First-principles data

NiTeSe (space group P3m1), (11-20) surface, 9.2 Å film by PBEsol => work function 4.8 eV